Computed values

H2S-covered zinc-blende ZnS(110) (one molecule per topmost Zn, degree of dissociation into SH and H equal to 1/3), band of the wag of SH2 bonded to Zn (the 3rd highest in wavenumber of 3 such; one mode per cell) at the reacting site after the step S-H* + MoO2Cl2 → S-MoO2Cl* + HCl, in-plane cell area of 1.2 nm² | rev-vdW-DF2 (remark: the product may have lower forms) | harm. freq. 499 cm⁻¹
rutile titania, substitutional aluminum on the titanium site, total magnetic moment 1 μB for q = 0 and 0 μB for q = -1 | HSE06 (remark: depends on the cell's size; such barriers missed their lab check, and real ones can be far lower) | classical electron trapping barrier from configuration-coordinate potential energy curves, defect charge 0 before capture 0.63 eV
4H-SiC(0001), with one H on each top Si atom, recoil ejection of SiH from the surface, kick 25° from the outward normal at a random open azimuth to the group SiH as a whole, which has 3 Si-C bonds to the surface and whose Si lies 1.49 Å below the highest atom, 0.98 nm² cell at 0 K | HSE06 on r2SCAN geometries (remark: not checked against measurements) | energy required to fully detach neutral SiH without re-optimisation of either fragment 10.54 eV
*CH2CHC + *O → *CHCHC + *OH on Pt(111) | optB88-vdW//rev-vdW-DF2 (remark: not checked against measurements) | ΔE of reaction with adsorbates at infinite separation 0.46 eV